compound; symmetry; case; method; result; experimental value
Ca2Pd6B(110); Fm-3m; -; DFT (r2SCAN); work function Φ 3.84 eV; -
RbCuZrS3; Cmcm; -; DFT (r2SCAN); bulk elastic modulus 44 GPa; -
LaBiMg6O9; P-1; -; DFT (r2SCAN); "modulus of rigidity (G) 61 GPa; Young's modulus E 149 GPa"; -
Ba3ZnO4; R-3c; Ba-site K (K_Ba); the study of a defect (r²SCAN, against HSE06's band edges, with one trapped carrier's self-interaction removed); formation energy of the defect with the Fermi level at mid-gap, under growth conditions that favour it -0.65 eV; -
FeSb2Se4; C2/m; -; r²SCAN+rVV10; heat of formation -0.28 eV/atom; -
Ti2Ge3Si(010); C2; -; DFT (r2SCAN); surface energy γ 1.38 J/m^2; -
vanadyl arsenate; P4/n; -; r²SCAN+D4; "modulus of rigidity (G) 43 GPa; Young's modulus E 100 GPa"; -
MnV2S3; P63/mcm; neutral missing Mn atom (Va_Mn); DFT (r2SCAN); vacancy-induced change in total magnetic moment 3.22 Bohr magnetons; -
TiSi2O6; C2; -; hybrid DFT (HSE06); total magnetic moment per atom 0.00 Bohr magnetons per atom; -
TaW2Co2NiB3; P21/c; -; DFT (r2SCAN); "modulus of rigidity (G) 203 GPa; Young's modulus E 507 GPa"; -
PbCl2-type europium(II) fluoride; -; -; DFT (r2SCAN); "modulus of rigidity (G) 27 GPa; Young's modulus E 73 GPa"; EuF2 (fluorite, Fm-3m): shear modulus 30.79 GPa (single crystal, 300 K, Hill average of single-crystal constants, ultrasonic pulse)
Li3In3SiTe4Se4; P-4; -; r²SCAN+rVV10; bulk elastic modulus 27 GPa; -
NaZn3GaS5; P212121; -; a learned potential, on slabs that it relaxed and DFT didn't; "average surface energy of the equilibrium crystal shape from slabs relaxed with a machine-learned potential rather than DFT 0.61 J/m^2; relative area of the predominant {hkl} family on the equilibrium crystal shape (ECS), from MLIP-optimized slabs without DFT reoptimization 23 %; equilibrium crystal shape (ECS) flatness (slabs relaxed by ML potential, not DFT) 1.13; equilibrium crystal shape (ECS) elongation from MLFF-relaxed slabs without DFT relaxation 1; Wulff particle sphericity Ψ (surface slabs relaxed by a machine-learning force field, not DFT) 0.94"; -
Zr5Ge4; P21/c; -; DFT (r2SCAN); "modulus of rigidity (G) 76 GPa; Young's modulus E 191 GPa"; -
TaNi2Pd; I4/mmm; neutral missing Ni atom (v_Ni), Ni-rich; DFT (r2SCAN); formation energy E_f 1.92 eV; -
BiGe5Se6(100); P21/m; -; rev-vdW-DF2; work function Φ 4.23 eV; -
Hf2Zr3Ge5; I4/mmm; -; DFT (r2SCAN); heat of formation -0.79 eV/atom; -
NaCa3SbO6; R-3c; -; hybrid DFT (HSE06); theoretical bandgap 5.15 eV; -
AlTiSbO6; Pnc2; -; DFT (r2SCAN); heat of formation -2.63 eV/atom; -
CsSrRu4As4; P4/mmm; -; r²SCAN+rVV10; cell volume per atom 21.7 Å³/atom; -
CdAl2Te4; I-42m; -; DFT (r2SCAN); cell volume per atom 32.8 Å³/atom; -
KTbCl4; P4/nbm; -; r²SCAN+rVV10; "vertical energy gap from the conduction band edge to the next band up 0.58 eV; smallest separation ΔE_min to the next band for near-edge hole states 0.00 eV; m_h* along the lightest direction 2.30 m_0; splitting between the spin-up and spin-down valence band maxima 0.00 eV; energy separation to the next band at the valence band maximum 0.00 eV"; -
TiPt8(301); I4/mmm; -; DFT (r2SCAN); work function Φ 5.41 eV; -
TcSi23O48; C2; -; DFT (r2SCAN); heat of formation -2.92 eV/atom; -
Lu3HfCo7Ga; R3m; -; DFT (r2SCAN); total magnetic moment per atom 0.65 Bohr magnetons per atom; -
MgV2O6; C2/m; -; DFT (r2SCAN); bulk elastic modulus 40 GPa; -
SnSi9(301); P21; -; DFT (r2SCAN); surface energy γ 1.32 J/m^2; -
MgAl2Se4; I-4; -; r²SCAN+rVV10; "E_ST (hole) 0.33 eV; self-trapped hole level depth 1.06 eV"; -
Ba5Bi3O; I4/mcm; -; r²SCAN+rVV10; cell volume per atom 38.3 Å³/atom; -
Li3NbSe4; Pna21; -; r²SCAN+rVV10; cell volume per atom 24.4 Å³/atom; -
NaAcMg4Zn12N12; P3; -; HSEsol; heat of formation -0.27 eV/atom; -
Sc2Hf5O13; P1; ion: Li, by: interstitial, directions: 1; a learned potential (on structures that it relaxed and DFT didn't); lowest barrier to long-range interstitial Li migration from a machine-learned interatomic potential 1.81 eV; -